Simulation summary

yttrium zirconate [Fd-3m, No. 227]
functional: HSE06
calculated bandgap energy: 4.41 eV

Ba2Ti13O22 [Cc]
functional: r2SCAN+U
calculated bandgap energy: 0.72 eV

AcNbO4 [Cc]
functional: HSE06
calculated bandgap energy: 4.58 eV

Mo<sub>7</sub>OsRb<sub>8</sub>Sb<sub>8</sub>O<sub>48</sub> [Cm, No. 8]
functional: HSEsol
calculated bandgap energy: 1.56 eV